Q: What does SevenNet-l3i5 (machine-learned potential) give for a neutral Co vacancy (next to 8 Co and 4 Cu) in Co5NiCu2 [Pmm2] (32-atom cell, from the pure elements)?
A: The defect formation energy is 1.30 eV.

Q: What does HSE06 give for neutral interstitial hydrogen (H_i) in Ba2TaRuO6 [P4/mmm] (30-atom cell, from the pure elements) (remark: doubtful: it includes the strain energy of another functional's geometry)?
A: The defect formation energy is 0.22 eV.

Task: estimate the LDA result for a neutral Se vacancy in NaCrSe2 [P-3m1] (36-atom cell, from the pure elements) (remark: doubtful: it includes the strain energy of another functional's geometry).
Answer: defect formation energy 3.12 eV

Task: estimate the r2SCAN result for a neutral Pd-on-Sn antisite in Pd2AuSn [P4/mmm] (32-atom cell, from the pure elements).
Answer: defect formation energy 0.19 eV

Task: estimate the r2SCAN result for the neutral indium vacancy (V_In) (site 1 of 3) in In7AlAs8 [I-4m2] (32-atom cell, from the pure elements) (remark: doubtful: it includes the strain energy of another functional's geometry).
Answer: defect formation energy 3.81 eV

Task: estimate the LDA result for the neutral titanium vacancy (V_Ti) (site 2 of 2) in Zr2Ti4MoN7 [P-1] (42-atom cell, from the pure elements) (remark: doubtful: it includes the strain energy of another functional's geometry).
Answer: defect formation energy 3.44 eV

Q: What does LAK give for the neutral sulfur vacancy (V_S) (next to 2 Pd and 1 S) in PtPdS4 [P2_1/c] (24-atom cell, from the pure elements) (remark: doubtful: it includes the strain energy of another functional's geometry)?
A: The defect formation energy is 1.57 eV.

Q: What does HSE06 give for the neutral zirconium vacancy (V_Zr) in ZrCo4Au [F-43m] (24-atom cell, from the pure elements) (remark: doubtful: it includes the strain energy of another functional's geometry)?
A: The defect formation energy is 2.64 eV.

Task: estimate the vdW-DF3-opt1 result for the neutral silver vacancy (V_Ag) (next to 8 Ag and 4 Au) in Au2Ag7InSn2 [Amm2] (36-atom cell, from the pure elements) (remark: doubtful: it includes the strain energy of another functional's geometry).
Answer: defect formation energy 1.01 eV

Q: What does LDA give for a neutral O interstitial in ScCoBN [P4/nmm] (32-atom cell, from the pure elements) (remark: doubtful: it includes the strain energy of another functional's geometry)?
A: The defect formation energy is 0.48 eV.

Q: What does HSE06 give for the neutral iridium vacancy (V_Ir) (site 1 of 2) in Ir3B2 [Fdd2] (30-atom cell, B-rich) (remark: doubtful: it includes the strain energy of another functional's geometry)?
A: The defect formation energy is 1.72 eV.

Q: What does PBEsol give for a neutral tin-on-germanium antisite (Sn_Ge) (site 6 of 6) in SnGe3 [C2/m] (32-atom cell, Sn-rich) (remark: doubtful: it relaxed to a cell whose proportions differ from the given one's by over 8%)?
A: The defect formation energy is 0.15 eV.